DFT results

* MgHfPt14 (space group P4/mmm, #123): MS-PBEl electronic DOS in a window of about ±0.4 eV centered on the Fermi energy 1.059 states/eV per atom
* YPtAg2 (space group I4/mmm, #139), In replacing Ag, substitution level 1/18: WC electronic DOS in a window of about ±0.4 eV centered on the Fermi energy 0.313 states/eV per atom
* Y5Sc4In4 (space group P-1), Hf substituting for Sc, 1 in 8: HSE electronic DOS in a window of about ±0.4 eV centered on the Fermi energy 0.663 states/eV per atom
* Fe3Ni2Pt4 (space group Imm2): GGA-PBEsol electronic DOS in a window of about ±0.4 eV centered on the Fermi energy 0.929 states/eV per atom, spin polarization around the Fermi energy -31.49 %, max. atomic spin moment ms 2.876 μB, energy relative to the composition-weighted average of Fe5Pt4 and Ni5Pt4 in their I4/mmm forms -60.84 meV atom⁻¹
* Ru7Rh2Pt (space group P-6m2), Ag substituting for Ru (site 3 of 4), 4.76% Ag: HSE electronic DOS in a window of about ±0.4 eV centered on the Fermi energy 0.767 states/eV per atom
* RuWO5 (space group Pmma, #51), neutral antisite Ru on the W sublattice, 28-atom host supercell: r²SCAN electronic DOS in a window of about ±0.4 eV centered on the Fermi energy 0.365 states/eV per atom
* CaAu6Ge2 (space group P4/mmm, #123): DFT-LDA electronic DOS in a window of about ±0.4 eV centered on the Fermi energy 0.309 states/eV per atom
* 1T-vanadium disulfide: r2SCAN+D3(BJ) electronic DOS in a window of about ±0.4 eV centered on the Fermi energy 0.547 states/eV per atom, spin polarization around the Fermi energy 68.36 %, max. atomic spin moment ms 1.086 μB
* Ti3AuAl2 (space group P4/mmm): HSE electronic DOS in a window of about ±0.4 eV centered on the Fermi energy 0.627 states/eV per atom
* Ca4Au3Sb (space group I4/mmm, #139), neutral Ca monovacancy, 32-atom host supercell: GGA-PBEsol electronic DOS in a window of about ±0.4 eV centered on the Fermi energy 0.419 states/eV per atom
* Hf3ZrC2N2 (space group C2/m, #12), neutral Hf monovacancy (next to 3 C and 3 N), 32-atom host supercell: r²SCAN electronic DOS in a window of about ±0.4 eV centered on the Fermi energy 0.170 states/eV per atom
* CrCo2Zn2 (space group I4/mmm), neutral Co-on-Cr antisite, 25-atom cell: DFT-LDA electronic DOS in a window of about ±0.4 eV centered on the Fermi energy 0.819 states/eV per atom
* Fe2SSe (space group P4mm, #99), neutral Fe monovacancy, 32-atom host supercell: rVV10 (remark: doubtful) electronic DOS in a window of about ±0.4 eV centered on the Fermi energy 0.703 states/eV per atom, spin polarization around the Fermi energy -7.76 %, M_tot per cell 0.927 μB, max. atomic spin moment ms 1.259 μB
* Hf3Si2 (space group P4/mbm), Nb substituting for Hf (6-fold site), 8.33% Nb: r²SCAN electronic DOS in a window of about ±0.4 eV centered on the Fermi energy 0.585 states/eV per atom
* PtTe (space group R-3m, #166), Zr replacing Pt, substitution level 1/14: r2SCAN+rVV10 electronic DOS in a window of about ±0.4 eV centered on the Fermi energy 0.458 states/eV per atom
* Sr3Ni4Ge4 (space group I-43m, #217), neutral Sr monovacancy, 33-atom host supercell: r2SCAN+rVV10 electronic DOS in a window of about ±0.4 eV centered on the Fermi energy 0.574 states/eV per atom
* CoPt2Ni (space group Cm, #8), Cu replacing Ni (site 3 of 3), substitution level 1/12: r²SCAN electronic DOS in a window of about ±0.4 eV centered on the Fermi energy 0.868 states/eV per atom, spin polarization around the Fermi energy -60.16 %, M_tot per cell 44.14 μB, max. atomic spin moment ms 2.218 μB
* ruthenium diboride (space group Pmmn, #59), Sb replacing Ru, 25% Sb substitution: GGA-PBEsol electronic DOS in a window of about ±0.4 eV centered on the Fermi energy 0.339 states/eV per atom
* Nb9Pd26Au (space group I4/mmm, #139): HSE electronic DOS in a window of about ±0.4 eV centered on the Fermi energy 0.368 states/eV per atom
* Fe2Al3Si (space group Fd-3m, #227): r²SCAN electronic DOS in a window of about ±0.4 eV centered on the Fermi energy 0.536 states/eV per atom
* HfNb3CN2 (space group C2): HSE03 electronic DOS in a window of about ±0.4 eV centered on the Fermi energy 0.338 states/eV per atom
* Ba2CuWO6 (space group I4/mmm, #139), Cl replacing O (5-fold site), substitution level 1/24: GGA-PBEsol electronic DOS in a window of about ±0.4 eV centered on the Fermi energy 0.155 states/eV per atom, spin polarization around the Fermi energy -65.87 %, M_tot per cell 2.992 μB, max. atomic spin moment ms 0.522 μB
* Ni6Sb (space group P4/mmm), Cu substituting for Ni (site 2 of 3), 1 in 24: r²SCAN electronic DOS in a window of about ±0.4 eV centered on the Fermi energy 0.965 states/eV per atom, spin polarization around the Fermi energy -54.23 %, M_tot per cell 10.38 μB, max. atomic spin moment ms 0.896 μB
* A15 Nb3Si (space group Pm-3n), Au substituting for Si, 1 in 8: GGA-PBEsol electronic DOS in a window of about ±0.4 eV centered on the Fermi energy 1.019 states/eV per atom
* Nb4WC2N3 (space group P3m1, #156), Si replacing C (site 2 of 2), 25% Si substitution: DFT-LDA electronic DOS in a window of about ±0.4 eV centered on the Fermi energy 0.353 states/eV per atom
* HfTe4 (space group P4/mcc, #124): r²SCAN electronic DOS in a window of about ±0.4 eV centered on the Fermi energy 0.199 states/eV per atom, Hill shear modulus 23.66 GPa, aggregate Young's modulus Y (VRH) 55.93 GPa, single-crystal elastic constant C11 75.30 GPa, single-crystal elastic constant C12 16.35 GPa, single-crystal elastic constant C13 0.90 GPa
* RuIrO4 (space group Cmmm, #65), F replacing O (next to 2 Ir and 1 Ru), substitution level 1/16: r2SCAN+D3(BJ)-ATM electronic DOS in a window of about ±0.4 eV centered on the Fermi energy 0.460 states/eV per atom
* In5Al (space group Cmmm), neutral H interstitial, 36-atom cell: GGA-PBEsol electronic DOS in a window of about ±0.4 eV centered on the Fermi energy 0.452 states/eV per atom
* Ta2Mo2Se7Te (space group Pm, #6): DFT-LDA electronic DOS in a window of about ±0.4 eV centered on the Fermi energy 0.583 states/eV per atom
* Nb4AlC2P (space group P-6m2): GGA-PBEsol electronic DOS in a window of about ±0.4 eV centered on the Fermi energy 0.373 states/eV per atom
* In8P7As (space group Pmmm, #47): r2SCAN+SOC electronic DOS in a window of about ±0.4 eV centered on the Fermi energy 0.424 states/eV per atom
* Ti8Al (space group I4/mmm, #139): HSE electronic DOS in a window of about ±0.4 eV centered on the Fermi energy 0.749 states/eV per atom